[r²SCAN] alpha-quartz SiO2 (P3221), vacancy of Si next to interstitial H, net spin 1 μB at charge -2 and 0 μB at charge -3, in a metastable form at charge -3 (remark: one charge is never the lowest (negative U); an unsure charge correction; such energies were too low in their lab check): vertical optical ionization energy, electron to the conduction band, initial charge state -3 = 3.05 eV, vertical emission energy for radiative capture of a hole by the defect in charge state -3 = 3.55 eV
[HISS] monoclinic hafnium oxide (P21/c), W–H defect pair (W_Hf–H_i), net magnetization 1 μB (q = 0), 2 μB (q = -1) (remark: such values missed their lab check): vertical optical ionization energy, electron to the conduction band, initial charge state -1 = 2.80 eV
[r²SCAN] MgO (magnesium oxide), substitutional Hf on the Mg site, net magnetization 1 μB (q = +1), 2 μB (q = 0) (remark: such energies were too low in their lab check): vertical optical ionization energy, electron to the conduction band, initial charge state 0 = 1.38 eV, vertical emission energy for radiative capture of a hole by the defect in charge state 0 = 4.31 eV
[DD-r2SCAN] beta-gallium oxide, Zr–vacancy defect pair (Zr_Ga–V_O), Ga site with 6 O neighbours at a mean 2.00 Å and O site with 3 Ga neighbours at a mean 1.87 Å, magnetic moment 0 μ_B at q = +1 and 1 μ_B at q = 0 (remark: the pair isn't bound at some charges; such values missed their lab check): vertical optical ionization energy, electron to the conduction band, initial charge state 0 = 2.04 eV
[HISS] m-zirconia, substitutional Sr on the Zr site, net magnetization 1 μB (q = +1), 0 μB (q = 0) (remark: the same atoms are lower as another defect; the host also self-traps holes; such values missed their lab check): vertical hole photoionization energy of the defect in charge state +1 = 2.86 eV
[r²SCAN] bixbyite indium oxide (Ia-3), Sn–vacancy defect pair (Sn_In–V_In), 6-fold O-coordinated In site (mean distance 2.18 Å) and 6-fold O-coordinated In site (mean distance 2.19 Å), total magnetic moment 1 μB for q = -1 and 0 μB for q = -2, metastable configuration for q = -2 (remark: one charge is never the lowest (negative U); such energies were too low in their lab check): vertical optical ionization energy, electron to the conduction band, initial charge state -2 = 1.13 eV
[DD-r2SCAN] hexagonal lanthanum oxide, substitutional C on the La site, net magnetization 0 μB (q = +1), 1 μB (q = 0) (remark: one charge is never the lowest (negative U); such values missed their lab check): vertical optical ionization energy, electron to the conduction band, initial charge state 0 = 1.97 eV
[r²SCAN] corundum (alumina), substitutional In on the Al site, net magnetization 0 μB (q = 0), 1 μB (q = -1) (remark: one charge is never the lowest (negative U); such energies were too low in their lab check): vertical optical ionization energy, electron to the conduction band, initial charge state -1 = 2.07 eV, vertical emission energy for radiative capture of a hole by the defect in charge state -1 = 5.08 eV
[HSE] anatase (titanium dioxide), substitutional N on the O site, spin magnetic moments of 1 and 2 μB in charge states +4 and +3, respectively, metastable in charge state +4 (remark: it has rearranged away from the named sites; one charge is never the lowest (negative U); such energies were too low in their lab check): vertical optical ionization energy, electron to the conduction band, initial charge state +3 = 3.66 eV
[HSE] wurtzite beryllium oxide (P63mc), O monovacancy, net magnetization 0 μB (q = 0), 1 μB (q = -1) (remark: one charge is never the lowest (negative U); such energies were too low in their lab check): vertical optical ionization energy, electron to the conduction band, initial charge state -1 = 2.63 eV, vertical emission energy for radiative capture of a hole by the defect in charge state -1 = 6.93 eV
[r²SCAN] zinc-blende SiGe (F-43m), Au on Si's site, an ordered alloy, net spin 0 μB at charge -1 and 1 μB at charge -2 (remark: the spin is unsure; the same atoms are lower as another defect; one charge would lose its carrier to a band; such energies were too low in their lab check): vertical optical ionization energy, electron to the conduction band, initial charge state -2 = 0.06 eV, vertical emission energy for radiative capture of a hole by the defect in charge state -2 = 0.71 eV
[r²SCAN] Si (silicon), Bi–Si defect pair (Bi_Si–Si_i), spin magnetic moments of 0 and 1 μB in charge states +1 and 0, respectively, metastable in charge state 0 (remark: such energies were too low in their lab check): vertical optical ionization energy, electron to the conduction band, initial charge state 0 = 0.26 eV, vertical emission energy for radiative capture of a hole by the defect in charge state 0 = 0.51 eV
[HSE] wurtzite AlN (P63mc), Os on Al's site, net spin 2 μB at charge -1 and 3 μB at charge -2 (remark: a lower electronic state was found; such energies were too low in their lab check): vertical optical ionization energy, electron to the conduction band, initial charge state -2 = 2.06 eV, vertical emission energy for radiative capture of a hole by the defect in charge state -2 = 3.53 eV
[HISS] CaF2 (Fm-3m), La on Ca's site, net spin 1 μB at charge 0 and 0 μB at charge -1, in a metastable form at charge -1 (remark: a lower electronic state was found; such values missed their lab check): vertical optical ionization energy, electron to the conduction band, initial charge state -1 = 1.52 eV, vertical emission energy for radiative capture of a hole by the defect in charge state -1 = 9.08 eV
[DD-r2SCAN] ordered Hf0.5Zr0.5O2 (Pc), N in an interstitial position, net magnetization 0 μB (q = -1), 1 μB (q = -2) (remark: one charge is never the lowest (negative U); such values missed their lab check): vertical optical ionization energy, electron to the conduction band, initial charge state -2 = 4.91 eV
[r²SCAN] Ge (germanium), Al–N defect pair (Al_Ge–N_Ge), net magnetization 1 μB (q = -1), 0 μB (q = -2) (remark: one charge is never the lowest (negative U); such energies were too low in their lab check): vertical optical ionization energy, electron to the conduction band, initial charge state -2 = 0.34 eV, vertical emission energy for radiative capture of a hole by the defect in charge state -2 = 0.11 eV
[r²SCAN] 4H-silicon carbide (P63mc), Sc–vacancy defect pair (Sc_Si–V_Si), Si_h–Si_k site pair, M(q = -2) = 3 μ_B, M(q = -3) = 2 μ_B (remark: the same atoms are lower as another defect; the spin is unsure; the pair isn't bound at some charges; such energies were too low in their lab check): vertical optical ionization energy, electron to the conduction band, initial charge state -3 = 0.72 eV, vertical emission energy for radiative capture of a hole by the defect in charge state -3 = 1.89 eV
[r²SCAN] cubic Y2O3 (Ia-3), vacancy of Y, on the Y site with 6 O neighbours at a mean 2.28 Å, net spin 0 μB at charge -1 and 1 μB at charge -2, in a metastable form at charge -1 (remark: one charge is never the lowest (negative U); a lower electronic state was found; the host also self-traps holes; such energies were too low in their lab check): vertical hole photoionization energy of the defect in charge state -1 = 0.67 eV
[r²SCAN] zircon-type ZrSiO4, substitutional P on the Si site, spin magnetic moments of 1 and 0 μB in charge states -2 and -3, respectively, metastable in charge state -2 (remark: it has rearranged away from the named sites; one charge is never the lowest (negative U); such energies were too low in their lab check): vertical optical ionization energy, electron to the conduction band, initial charge state -3 = 2.38 eV, vertical emission energy for radiative capture of a hole by the defect in charge state -3 = 2.86 eV
[HISS] C (carbon) (Fd-3m), Se substitutional, spin magnetic moments of 0 and 1 μB in charge states 0 and -1, respectively, metastable in charge state 0 (remark: such values missed their lab check): vertical optical ionization energy, electron to the conduction band, initial charge state -1 = 0.62 eV, vertical emission energy for radiative capture of a hole by the defect in charge state -1 = 5.40 eV
[DD-r2SCAN] InP (indium phosphide), In-on-P antisite defect, net magnetization 1 μB (q = -1), 0 μB (q = -2) (remark: such values missed their lab check): vertical optical ionization energy, electron to the conduction band, initial charge state -2 = 0.39 eV, vertical emission energy for radiative capture of a hole by the defect in charge state -2 = 1.09 eV